Computed values

r²SCAN gives the (10-11) surface of WAlGe (P3212) a surface energy of 2.01 J m-2.